Simulation summary

crystal & symmetry & case & functional & remark & E$_{surf}$ [J m-2] \\
\hline
FH$_2$ORb & Pnma, no. 62 & (010) slab, slab thickness = 6.2 Å & BLYP & doubtful: it includes the strain energy of another functional's geometry & 0.19 \\
IrLaZn & Pnma, no. 62 & (010) slab, slab thickness = 8.3 Å & optB88-vdW & doubtful: it includes the strain energy of another functional's geometry & 1.33 \\
CdGeK$_2$Se$_4$ & I$\bar{4}$2m, no. 121 & (100) slab, slab thickness = 7.9 Å & HSE06 & - & 0.18 \\
MgN$_2$V & R$\bar{3}$m, no. 166 & (11$\bar{2}$0) slab, slab thickness = 8.7 Å & SCAN+rVV10 & doubtful: it includes the strain energy of another functional's geometry & 2.38 \\
Ga$_2$Pt$_2$Rh & P$\bar{3}$m1, no. 164 & (10$\bar{1}$0) slab, slab thickness = 10.7 Å & PBEsol & - & 2.10 \\
CSi$_4$ & R$\bar{3}$m, no. 166 & (11$\bar{2}$0) slab, slab thickness = 7.0 Å & vdW-DF3-opt2 & doubtful: it includes the strain energy of another functional's geometry & 1.16 \\
Pd$_4$Te & P$\bar{4}$2$_1$c, no. 114 & (001) slab, slab thickness = 14.4 Å & rVV10 & doubtful: it includes the strain energy of another functional's geometry & 1.15 \\
CuFrO$_2$ & Cmcm, no. 63 & (100) slab, slab thickness = 11.0 Å & HSE06 & - & 0.15 \\
Pd$_4$Pt & I4/m, no. 87 & (110) slab, slab thickness = 13.0 Å & HSE06 & doubtful: it includes the strain energy of another functional's geometry & 1.59 \\
ScZr$_8$ & P6/mmm, no. 191 & (10$\bar{1}$0) slab, slab thickness = 14.9 Å & PET-MAD-S 1.6 (machine-learned potential) & - & 1.95 \\
GaTiZnZr & I$\bar{4}$m2, no. 119 & (100) slab, slab thickness = 6.2 Å & HISS+SOC & doubtful: it includes the strain energy of another functional's geometry & 1.81 \\
Ti2CO & I41/amd & (110) surface, 9.0 Å film & SCAN+rVV10 & doubtful: it includes the strain energy of another functional's geometry & 3.05 \\
zirconium disulphide & P2$_1$/m, no. 11 & (100) slab, slab thickness = 19.2 Å & r2SCAN+rVV10 & - & 0.41 \\
C$_4$MoTi$_2$W & R3m, no. 160 & (11$\bar{2}$0) slab, slab thickness = 6.1 Å & PET-OMat-S (machine-learned potential) & - & 2.55 \\
Nb$_8$Ni & I4/mmm, no. 139 & (110) slab, slab thickness = 13.5 Å & r2SCAN & - & 2.47 \\
CHf$_2$N & I4$_1$/amd, no. 141 & (101) slab, slab thickness = 8.1 Å & r2SCAN+D3(BJ)-ATM & - & 2.63 \\
FeSe$_2$Tl & C2/m, no. 12 & (100) slab, slab thickness = 10.3 Å & HSE06 & not the ground state; doubtful: it includes the strain energy of another functional's geometry & 0.09 \\
Ca$_2$Zn$_3$ & Immm, no. 71 & (100) slab, slab thickness = 6.6 Å & r2SCAN & - & 0.86 \\
GeSiO4 & P-421m & (001) surface, 5.6 Å film & MACE-MPA-0 (machine-learned potential) & - & 0.73 \\
CdCuGd & P$\bar{6}$2m, no. 189 & (10$\bar{1}$0) slab, slab thickness = 19.2 Å & HSE06 & doubtful: it includes the strain energy of another functional's geometry & 1.29 \\
Mo$_2$V$_2$W & R$\bar{3}$m, no. 166 & (0001) slab, slab thickness = 8.9 Å & r2SCAN+SOC & - & 3.26 \\
F$_6$GaIn & R$\bar{3}$, no. 148 & (11$\bar{2}$0) slab, slab thickness = 7.8 Å & HSE06 & - & 0.71 \\
AgCa$_6$Ga$_5$ & Cmmm, no. 65 & (010) slab, slab thickness = 15.3 Å & PBEsol & - & 0.78 \\
Cu$_5$Pt$_6$Sb & Immm, no. 71 & (001) slab, slab thickness = 17.8 Å & PET-OMat-S (machine-learned potential) & - & 1.83 \\